DFT results

At the DFT-PBEsol level, NbGeAs [I4mm, No. 107] shows a D(E) averaged from about 0.2 eV below to about 0.2 eV above EF of 0.459 states/eV per atom and a mean Fermi velocity ⟨vF⟩ of 6.132 10⁵ m/s.
At the PET-OMat-S (machine-learned potential) level, Hf2LiIn [P4/mmm, No. 123] shows a single-crystal elastic constant C44 of 61.11 GPa, a Voigt-Reuss-Hill Poisson ratio ν_VRH of 0.314, a polycrystalline longitudinal elastic wave velocity vl of 3.539 km s⁻¹, a transverse sound velocity vt of the polycrystalline aggregate of 1.843 km s⁻¹ and a ΘD (elastic) of 226.2 K.